DFT results

CsY2Si2Te2 [P-3m1], (0001) slab by r2SCAN meta-GGA => surface energy γ 0.39 J m⁻²